DFT results

crystal; space group; system; functional; remark; work function [eV]
NiAs-type CrSb; P63/mmc; (10-10) surface, 10.4 Å film; r2SCAN; -; 5.1
FeSnAs; Pmn21, #31; (100) surface, thickness t = 6.0 Å; revPBE; doubtful; 3.9
CsZr2As2; I4/mmm, #139; (100) surface, thickness t = 4.5 Å; PBEsol; -; 3.1
WMoC2; Imm2, #44; (100) surface, thickness t = 4.4 Å; PBE; -; 4.4